Simulation summary

[PBE0-D3(BJ)] gas-phase reaction RuCpI(CO)2 → RuCpI(CO) + CO (remark: this method missed its lab check): bond dissociation enthalpy at 298 K = 184.6 kJ/mol, ΔS of reaction at T = 298 K and p = 1 bar = 161 J/(mol K)
[PBEsol on r2SCAN geometries] TaN(001)/a-HfO2/TaN(001) stack with 4.8 extra O atoms per nm², model's 2 Hf atoms bonded to seven O and one N in the amorphous HfO2 in a stack (remark: atoms' shifts narrowly missed their lab check; one small model of the interface; the stack has a lower, rebuilt form; the shift's zero is unsure by a few tenths of an eV; the frozen core made Hf's shifts 21% too large in test molecules): mean Hf 4f initial-state CLS with respect to the average line position 3–5.5 Å from the metal in a-HfO2 = -0.01 eV, minimum initial-state ΔE_B(Hf 4f) relative to the mean E_B at 3–5.5 Å from the metal in amorphous HfO2 = -0.12 eV, maximum initial-state contribution to the Hf 4f binding-energy shift, measured from the mean line 3 to 5.5 Å into the amorphous HfO2 from the metal = 0.10 eV